Q: What does DFT-PBEsol give for Ru on the Ir site (Ru_Ir) in IrGe4 in P3_121 (1 in 6)?
A: The density of states within about 0.4 eV of the Fermi level is 0.274 states/eV per atom.

Task: estimate the DFT-r2SCAN result for neutral interstitial Zn (Zn_i) in ZnIn5Te8 in C2 (28-atom cell) (remark: doubtful: a reported test of magnetic order or of stability may not show what is said of it).
Answer: density of states within about 0.4 eV of the Fermi level 0.106 states/eV per atom

Task: estimate the M06-SX result for Sr2ScBiO6 in R-3.
Answer: calculated widest gap near the Fermi level 4.444 eV and calculated gap between filled and empty levels 4.444 eV

Q: What does DFT-PBEsol give for As on the N site (As_N) in Ti3ZnN in P6_3/mmc (1 in 6)?
A: The density of states within about 0.4 eV of the Fermi level is 0.583 states/eV per atom.

Task: estimate the DFT-HSE06 result for Te on the As site (Te_As) (site 3 of 3) in InGa5PAs5 in P2 (1 in 10).
Answer: calculated widest gap near the Fermi level 1.008 eV and calculated gap between filled and empty levels 0.000 eV

Q: What does BEEF-vdW give for a neutral Cu vacancy (9-fold site) in LaCu4Ga6 in P-6m2 (33-atom cell)?
A: The density of states within about 0.4 eV of the Fermi level is 0.359 states/eV per atom.

Task: estimate the HISS result for a (0001) film of Ag4Cu (about 11 Å thick ({111} on the underlying cubic axes), with Li for the outermost Ag) (remark: doubtful).
Answer: work function 3.61 eV

Task: estimate the DFT-r2SCAN result for the (11-20) surface of Ir3Si2 in P-3m1 (7.9 Å film).
Answer: density of states within about 0.2 eV of the Fermi level 0.537 states/eV per atom

Task: estimate the HSE12 result for Ga on the Sn site (Ga_Sn) in TaSnS3Se in P3m1 (1 in 4).
Answer: density of states within about 0.4 eV of the Fermi level 0.224 states/eV per atom

Task: estimate the PET-OMAD-S (machine-learned potential) result for InGaAl4P6 in P1.
Answer: volume 21.1 Å³/atom

Task: estimate the DFT-HSE06 result for SrNi2Si(100) surface in Pmmn (6.0 Å film) (remark: doubtful: it includes the strain energy of another functional's geometry).
Answer: surface energy 1.32 J/m2

Task: estimate the SevenNet-0 (machine-learned potential) result for LaLuCu2O6 in R32.
Answer: formation energy -2.00 eV/atom

Task: estimate the DFT-PBEsol result for ZrPtPd2 in Cmcm.
Answer: lowest optical phonon at the zone centre (negative if imaginary) 99.99 cm⁻¹

Task: estimate the MACE-MPA-0 (machine-learned potential) result for Re on the Nb site (Re_Nb) in InNbO4 in P2/c (1 in 4).
Answer: substitution energy 4.24 eV

Q: What does DFT-PBEsol give for Ge on the Al site (Ge_Al) in chalcopyrite CuAlS2 in I-42d (1 in 8)?
A: The substitution energy is 2.71 eV.

Q: What does DFT-PBEsol give for Ag on the Au site (Ag_Au) in Ni2AuSe3 in P-3m1 (1 in 6)?
A: The substitution energy is -0.06 eV.

Task: estimate the DFT-r2SCAN result for Zr2Zn3Al2Sn in F222 (remark: doubtful).
Answer: energy of mixing from Zr2Zn3Al3 and Zr2Zn3Sn3 in the Pmmm structure -24.96 meV/atom

Q: What does EAM (force field) give for CoNiCu2 in P-6m2?
A: The volume is 11.5 Å³/atom.

Q: What does rVV10 give for a neutral vacancy on the La sublattice (V_La) in LaNi2Si2 in P4/nmm (30-atom cell, from the pure elements) (remark: doubtful: it includes the strain energy of another functional's geometry)?
A: The formation energy is 4.00 eV.

Task: estimate the DFT-PBEsol result for a (100) film of HfWTi2O8 (about 10 Å thick ({100} on the underlying tetragonal axes), with Se for the outermost O).
Answer: density of states within about 0.2 eV of the Fermi level 0.386 states/eV per atom, spin polarisation near the Fermi level 30.57 % and largest spin moment on one atom 0.700 μB

Task: estimate the MEAM (force field) result for Fe3Co5 in I4/mmm (remark: doubtful: it relaxed to a cell whose proportions differ from the given one's by over 8%).
Answer: transverse speed of sound in a polycrystal 3.128 km/s and elastic Debye temperature 463.0 K

Task: estimate the rev-vdW-DF2 result for a sheet of MoReS4 in Pc (2 layers).
Answer: density of states within about 0.2 eV of the Fermi level 0.546 states/eV per atom

Task: estimate the DFT-HSE06 result for Ba on the La site (Ba_La) in LaScB2O6 in R-3 (1 in 4) (remark: doubtful: it includes the strain energy of another functional's geometry).
Answer: substitution energy 5.10 eV

Task: estimate the M05-2X result for CsReF6 in R-3 (remark: doubtful).
Answer: calculated widest gap near the Fermi level 6.045 eV

Task: estimate the HISS result for ordered Cd0.8Hg0.2Se0.2Te0.8(010) surface in Cm (6.8 Å film).
Answer: calculated band gap 2.34 eV

Q: What does r2SCAN+D3(BJ) give for a sheet of 1T-TiTe2 in P-3m1 (1 layer)?
A: The density of states within about 0.2 eV of the Fermi level is 0.417 states/eV per atom.

Task: estimate the DFT-r2SCAN result for Ba2YbB2O6Cl in P2_1/m.
Answer: density of states within about 0.4 eV of the Fermi level 0.973 states/eV per atom

Task: estimate the BLYP result for ordered Al0.5In0.5O in I4mm.
Answer: bulk modulus 93 GPa

Q: What does DFT-r2SCAN give for Ta2W2Ru in I4/mmm?
A: The lattice constant a is 3.184 Å and the lattice constant c is 16.00 Å.

Task: estimate the DFT-r2SCAN result for a neutral vacancy on the Mo sublattice (V_Mo) (next to 6 Se) in a sheet of NbMo2Se4Te2 (27-atom cell).
Answer: height between the outermost atoms 3.907 Å, mean outward shift of the defect site's first shell of neighbours 0.017 Å and largest shift of a host atom 0.147 Å

Task: estimate the HISS result for In substituting for Pd in delta-Pd2Al3 in P-3m1 (1 in 18).
Answer: density of states within about 0.4 eV of the Fermi level 0.173 states/eV per atom

Q: What does BEEF-vdW give for Rh3Cu7 in C2/m?
A: The calculated band gap is 0.00 eV.